Computed values

[PBE0-D3(BJ)/SMD//B3LYP-D4] aqueous-phase oxidation of GeH3-SiH3 (a cluster representing SiGe) at the Ge-Si bond by the ClO⁻ ion, +3 explicit H2O, 1 M etchant, 1-step oxidation (remark: this method missed its lab check; the change with temperature is unreliable; only the oxidant's O transfer was searched, and its Cl transfer may be much faster; ωB97M-V's barriers for Ge and SiGe are far above those from measured etch rates): log10 of the Eyring rate per bond in s⁻¹ (80 °C, 1 mol/L of etchant) = 3.4
[GGA-PBEsol] bare Ir(111), band of the rock of CH3 bonded to Si (mixed with the antisymmetric Si-C stretch of CH3 bonded to Si; the 2nd highest in wavenumber of 3 such; 2 modes per cell) at the reacting site after the step SiMe3* → SiMe2* + Me* (earlier: SiMe3(NMe2) dissociates at its bond to NMe2), 1.0 nm² cell (remark: such values missed their lab check in r2SCAN+rVV10; the product may have lower forms): harmonic wavenumber (intensity-weighted mean) = 710 cm-1
[r²SCAN+rVV10] Mo(110) with no preadsorbed species, band of the antisymmetric C-H stretch of CH3 bonded to N (2 modes per cell) at the reacting site after the step SiMe3(NMe2) → SiMe3* + NMe2*, in-plane cell area of 1.1 nm² (remark: the product may have lower forms): mean length of the stretching bonds = 1.100 Å, Cartesian force constant between the bond's two atoms (along the bond) = 27.9 eV/Å²
[PBEsol at r²SCAN's lattice] ZB gallium arsenide, N replacing As adjacent to antisite Ga on the As sublattice, charge 0, Cs symmetry, local vibrational mode: the highest of 3 (remark: the ground state's spin is unsure; another spin is lower in r2SCAN): harmonic wavenumber (64-site cell, one k-point) = 454 cm-1
[PBEsol on HSE06 geometries] zinc-blende Si0.5Ge0.5 [F-43m, no. 216], Mn at an interstitial site, an ordered alloy, charge +1, spin 2, about C3v symmetry, nucleus: Mn with 4 Si at 2.40 to 2.52 Å and 6 Ge at 2.81 to 2.83 Å, part of the defect and with the most spin (remark: transition-metal guests' couplings missed their lab check; the orbital term is left out, and may be large): isotropic ⁵⁵Mn hyperfine coupling a = -80.5 MHz, axial ⁵⁵Mn hyperfine coupling b (A∥ = a + 2b) = -12.8 MHz
[HSE] c-boron nitride, H at an interstitial site adjacent to Be replacing B, energetically preferred configuration in each charge state (remark: the pair may not be bound; not checked against measurements): relaxation volume (charge -2, Fermi level at the valence band top) = 7.8 Å³, relaxation volume (charge -2, Fermi level at the conduction band bottom) = 6.7 Å³, slope of the formation energy with tensile biaxial strain in the (001) plane (charge -2, Fermi level at the valence band top, minimum over orientations) = -315 meV/%, slope of the formation energy with tensile biaxial strain in the (001) plane (charge -2, Fermi level at the valence band top, maximum over orientations) = -292 meV/%, slope of the formation energy with tensile strain under uniaxial stress along [110] (charge -2, Fermi level at the valence band top, minimum over orientations) = -190 meV/%, slope of the formation energy with tensile strain under uniaxial stress along [110] (charge -2, Fermi level at the valence band top, maximum over orientations) = -128 meV/%
[LAK on r²SCAN geometries] amorphous oxide of In and Ga in the atomic ratio 3:1, O atom (bonded to 3 In; 3.93 Å from the defect) at interstitial H (charge -1; as a hydroxyl; nearest metals In at 2.5 Å, In at 2.5 Å, In at 2.8 Å, In at 3.0 Å and In at 3.3 Å) (remark: such values missed their lab check; a learned potential made the glass; it may ionize in a larger cell; metals trap two of the electrons, and in HSE06 such forms are almost never as stable as charge +1; includes a lasting rearrangement of the glass): quadrupole coupling C_Q of ¹⁷O = 3.64 MHz
[LAK on r²SCAN geometries] amorphous Ga-Zn oxide (Ga:Zn = 1:2), O atom (bonded to 1 Ga and 3 Zn at 1.83 to 2.26 Å), defect-free, quenched sample 4 (remark: such values missed their lab check; a learned potential made the glass; the sign means little, as η is near 1): quadrupole coupling C_Q of ¹⁷O = 3.58 MHz
[r²SCAN+rVV10//rev-vdW-DF2] the reaction CH3CHOH* → CH3CHO* + H* on Pt(111) (remark: not checked against measurements): reaction energy (each species adsorbed separately) = 0.17 eV
[HSE] tetragonal BaTiO3 [P4mm], Nb on Ba's site (remark: the perfect host is probably unstable at 0 K; less sure for a partly filled d or f shell; the host's gap is unsure): transition level above valence band (+3/+2) = 2.42 eV, transition level below conduction band (+3/+2) = 0.93 eV, transition level above valence band (+2/+1) = 3.28 eV, transition level below conduction band (+2/+1) = 0.06 eV
[r²SCAN] interstitial O near the interface of amorphous Al2O3 on amorphous In3GaZn2O8, 2.5 Å into the amorphous In3GaZn2O8 from interface 2, bonded to 1 Ga + 2 In + 1 Zn at charge +1, bonded to 3 In + 1 Zn at charge -2 (remark: one site in one model; the glass itself may hold the carrier; the same calculation in HSE06 missed its lab check): transition level above valence band of amorphous In3GaZn2O8 (0/-2) = 1.03 eV
[r²SCAN+rVV10] AlMe2(OiPr) adsorbed on amorphous HfO2 with 6.7 F per nm², coverage 0.84 × 10¹⁴ cm⁻², molecular state (remark: one small patch, and a learned potential made the glass; the surface is metastable, as it has a lower form): deformation energy of the surface = 0.68 eV, deformation energy of the adsorbate = 0.88 eV, interaction energy of the deformed adsorbate and surface = -4.40 eV, nonlocal dispersion term of the adsorption energy = -0.66 eV
[r²SCAN] amorphous In-Ga-Zn-O (In:Ga:Zn = 1:3:2), O atom (bonded to 3 Ga; 3.76 Å from the defect) at interstitial H (charge +1; as a hydroxyl; nearest metals Ga at 2.4 Å, Zn at 2.6 Å, Ga at 2.7 Å, Ga at 2.9 Å and Zn at 3.0 Å) (remark: not checked against measurements; a learned potential made the glass; without the cell's charged background, about 0.2 eV higher per unit of positive charge; with the core hole its sign may differ): initial-state O 1s binding-energy shift (relative to its element's mean in the defect-free film) = 0.32 eV, initial-state O 1s binding-energy shift (relative to the same atom without the defect) = 0.21 eV
[HSE06 on r²SCAN geometries] Ce-substituted ZnO (P63mc, Zn-site dopant fraction 2.78%, dopant concentration 1.2×10²¹ cm⁻³), periodic neutral dopants, r2SCAN lattice of the undoped material, dopant site symmetry m, SOC not included (remark: this method missed its lab check; another form is close in energy, and other methods may prefer it): optical effective mass along c (undoped host with as many electrons in rigid bands) = 0.435 m_e, optical effective mass perpendicular to c (undoped host with as many electrons in rigid bands) = 0.453 m_e
[r²SCAN] amorphous oxide of Ga and Zn in the atomic ratio 1:5, O atom (bonded to 1 Ga and 2 Zn; 3.93 Å from the defect) at interstitial H (charge +1; as a hydroxyl; nearest metals Zn at 2.4 Å, Zn at 2.5 Å, Zn at 2.6 Å, Zn at 2.6 Å and Ga at 2.8 Å) (remark: such values missed their lab check; a learned potential made the glass): quadrupole coupling C_Q of ¹⁷O = -3.95 MHz, field-gradient asymmetry η = 0.88
[r²SCAN with semicore states] amorphous In-Zn oxide (In:Zn = 1:5), O atom (bonded to 2 In and 2 Zn at 2.03 to 2.31 Å), defect-free, quenched sample 6 (remark: such values missed their lab check; a learned potential made the glass): quadrupole coupling C_Q of ¹⁷O = -2.55 MHz
[HISS] Si2=N• dangling bond near the Si4O5N2/Si(001) interface, 3.7 Å into the amorphous Si4O5N2 from interface 2, total charge +1, reaction: N-H → bare N + H on a nearby anion (remark: one path at one site in one model; the products have a lower arrangement; a carrier stays in the bands, so the reacting atoms have another charge; not checked against measurements): reverse barrier = 0.42 eV, reaction energy (final less initial state) = 2.74 eV
[HSE06-D3(BJ)//r²SCAN+rVV10] Si(100)-(2×1), with one OH and one H on each dimer, and every OH on the same side of the row, reaction O-H* + Sn(NMe2)4 → O-Sn(NMe2)3* + HNMe2 (first ligand exchange), 1.18 nm² cell (remark: r2SCAN+rVV10 missed its lab check on barriers; a lower path may exist): activation barrier (from the adsorbed state) = 0.12 eV, transition-state energy (relative to the separated reactants) = -1.16 eV, reverse barrier (from the adsorbed products) = 0.68 eV, overall barrier (largest rise from any state to a later one, desorption included) = 0.44 eV
[optB86b-vdW on r²SCAN geometries] ruthenium aluminide (RuAl) [Pm-3m, no. 221], Cr replacing Al, chemical potentials bounded by the elemental phases or spontaneous vacancy formation, competing compounds not considered (remark: not checked against measurements): solution energy (Ru-rich, Cr from bulk Cr) = -0.07 eV, solution energy (Al-rich, Cr from bulk Cr) = 1.18 eV
[rev-vdW-DF2//r²SCAN+rVV10] GaF3(01-12) at its fivefold site, ligand transfer F* + GeCl4 → Cl* + GeFCl3, which hands Cl to a top Ga atom (originally bonded to 5 F), surface area of 2.01 nm² per cell (remark: not checked against measurements; the ligand ends on another atom): reaction energy (from the separated reactants to the separated products) = -0.12 eV, desorption energy of the gaseous product = 0.36 eV
[GGA-PBEsol] tungsten carbide (WC) [P-6m2, no. 187], isostructural with WC, [1-100] shear on (0001), isotropic pressure held at 8 GPa, remaining stresses relaxed, stress and strain in excess of their hydrostatic values: true shear stress (at 17.5% shear strain) = 39.0 GPa, true shear stress (at 21% shear strain) = 35.4 GPa
[r²SCAN+rVV10] clean bixbyite-type In2O3(111) surface, band of the Hf-O stretch of O bonded to Hf and two In (one mode per cell) at the reacting site after the step HfCl4 → HfCl3* + Cl*, in-plane cell area of 1.8 nm² (remark: the product may have lower forms): mean length of the stretching bonds = 1.990 Å, Cartesian force constant between the bond's two atoms (along the bond) = 13.7 eV/Å², share of the named motion in the band = 74 %
[HSE] tetragonal STO, W replacing Ti, charge +1, spin 1/2, about C1 symmetry, nucleus: Ti with 6 O at 1.88 to 2.02 Å, 3.92 Å from the atom with the most spin (remark: some of the distortion may be the host's own): net spin on the atom (in its Voronoi cell) = 0.081 electrons, net s spin on the atom (in its PAW sphere) = 0.001 electrons, net p spin on the atom (in its PAW sphere) = 0.001 electrons, net d spin on the atom (in its PAW sphere) = 0.080 electrons
[ωB97M-V/C-PCM//B3LYP-D4] HF2⁻-mediated Ge–Si bond scission in the SiGe model cluster GeH2(SiH3)-SiH3 in water, microsolvated by 2 additional H2O, c(etchant) = 1 mol/L, direct path without an adduct (remark: this method missed its lab check; the change with temperature is unreliable; ωB97M-V's barriers for Ge and SiGe are far above those from measured etch rates): log10 of the Eyring rate per bond in s⁻¹ (80 °C, 1 mol/L of etchant) = -12.2